Simulation summary

cubic CsKO (space group F-43m), (110) face, 7.0 Å slab by PBE+D3(BJ) => IP 2.3 eV
zinc-blende BeS, (110) face, 15.5 Å slab by PBEsol => IP 6.4 eV
SnGeO4 (space group P21/c), (001) surface, 10.2 Å film by HSE06@PBE => IP 8.7 eV
orthorhombic InOCl (space group Pmmn), sheet, 2-layer-thick film by r2SCAN+rVV10 => IP 8.0 eV
monoclinic SnSSe (space group C2/m), sheet, 2-layer-thick film by PBE+D3(BJ) => IP 6.1 eV
wurtzite GaSb (space group P63mc), (10-10) surface, 14.9 Å film by PBEsol => IP 4.4 eV [observed: GaSb (F-43m): ionisation energy 4.76 eV]
monoclinic ZrTiO4 (space group C2/m), (100) face, 12.1 Å slab by PBEsol => IP 7.4 eV
rhombohedral Zn5S3Se2 (space group R3m), (11-20) face, 7.6 Å slab by PBE => IP 5.9 eV
trigonal GeS2 (space group P3221), (10-10) face, 11.5 Å slab by PBE => IP 6.1 eV
CrBr3, sheet by r2SCAN => IP 6.9 eV
orthorhombic AgLiS (space group Cmcm), (100) face, 9.0 Å slab by HSE06@PBE (remark: doubtful: the step to a band edge, which was taken from another method's bands, may not hold here) => IP 5.8 eV
H2MnO2, neutral O vacancy in a sheet, 35-atom cell by r2SCAN+rVV10 (remark: not the ground state; doubtful) => IP 2.3 eV
alpha-Hg2MoO4 (space group C2/c), sheet, 2-layer-thick film by LDA => IP 6.6 eV
monoclinic KMnS2 (space group C2/c), (001) face, 4.9 Å slab by PBE => IP 3.9 eV
rhombohedral BiSbBr6 (space group R3), sheet, number of layers: 1 by LDA => IP 7.0 eV
rhombohedral KYS2 (space group R-3m), (11-20) face, 6.1 Å slab by r2SCAN => IP 4.5 eV
InGaAlP3 (space group P3m1), (11-20) surface, 8.0 Å film by RPBE+D3 => IP 5.4 eV
monoclinic SnGe2SeTe2 (space group Cm), (010) face, 8.5 Å slab by PW91 => IP 4.7 eV
trigonal CdHgBe2S4 (space group P3m1), (11-20) face, 3.7 Å slab by PBE+D3(BJ) => IP 6.0 eV
rhombohedral B2NP (space group R3m), (11-20) face, 7.3 Å slab by PBE => IP 5.0 eV
monoclinic Pb6S5Se (space group C2/m), (010) face, 12.6 Å slab by RPBE => IP 4.3 eV
trigonal InSc2N3 (space group P3m1), (11-20) face, 6.9 Å slab by PBE => IP 3.7 eV
tetragonal BaLaGaO4 (space group I4mm), (100) face, 4.0 Å slab by optB88-vdW => IP 4.3 eV
wurtzite GaP (space group P63mc), (11-20) face, 9.7 Å slab by HSE06@PBE => IP 5.9 eV [observed: GaP (F-43m): ionisation energy 6.01 eV]
chalcopyrite ZnGeP2 (space group I-42d), (110) surface, 7.8 Å film by PBE => IP 5.3 eV
tetragonal K2Na3Cl5 (space group I4/mmm), (100) face, 4.2 Å slab by PBE+D3 => IP 6.3 eV
corundum-type In2O3 (space group R-3c), (0001) face, 12.1 Å slab by LAK => IP 6.5 eV [observed: In2O3 (Ia-3): ionisation energy 8.15 eV]
SnPb3TeSSe2, sheet by PBE (remark: doubtful) => IP 4.3 eV
β-CuCl, (10-10) face, 13.3 Å slab by PBE => IP 5.3 eV
monoclinic HfZrO4 (space group P21), (001) face, 10.4 Å slab by WC => IP 4.3 eV
orthorhombic AlTaO4 (space group Pbcn), (010) face, 5.6 Å slab by PBE0@PBE => IP 9.2 eV
orthorhombic In3AsSb2 (space group Imm2), (010) face, 20.3 Å slab by HSE06 => IP 4.9 eV